DFT results

compound  case  theory  remark  log10 of the net turnover frequency in s⁻¹ at 150 °C, neglecting competing reactions  log10 of the net turnover frequency in s⁻¹ at 250 °C, neglecting competing reactions  log10 of the net turnover frequency in s⁻¹ at 350 °C, neglecting competing reactions
clean (110) facet of W  reaction Hf(NMe2)4 → C8H23HfN4* + H* (by C-H scission; Hf(NMe2)4 = tetrakis(dimethylamido)hafnium) at a full inhibitor layer of benzenethiol (bound by PhSH → C6H5* + S* + ½ H2; 2.0 per nm²), less one molecule per cell,, 1.48 nm² supercell, gas pressure 10 Pa  transition-state theory on rev-vdW-DF2//r²SCAN+rVV10  not checked against measurements; assumes that the H is carried off; with estimated vibrations  3.9  2.2  0.8
amorphous SiO$_2$ surface bearing 4.1 OH groups per nm²  reaction O-H* + Hf(NO3)4 → O-Hf(NO3)3* + HNO3 at a full inhibitor layer of acetic acid (bound by AcOH + OH* → C2H3O2* + H2O; 3.4 per nm²), less one molecule per cell,, 1.45 nm² supercell, gas pressure 10 Pa  transition-state theory on ωB97M-V//r²SCAN+rVV10  not checked against measurements; one patch of a glass that a learned potential made; the slab has a lower form; with estimated vibrations  1.4  2.6  1.9
amorphous Si$_3$N$_4$ surface with 4.3 NH$_2$ nm⁻² and 4.3 NH nm⁻²  reaction [C8H17O3P]H* + RuO4 → [C8H17O3P]ORuO2(OH)* at a full inhibitor layer of octylphosphonic acid (bound by OctPO3H2 + NH2* → PC8H18O3* + NH3; 4.3 per nm²), 1.16 nm² supercell, gas pressure 10 Pa  transition-state theory on r²SCAN+rVV10  not checked against measurements; its edge-sharing tetrahedra may be unusually reactive; one patch of a glass that a learned potential made; the slab has a lower form; with estimated vibrations  -5.3  -4.1  -3.3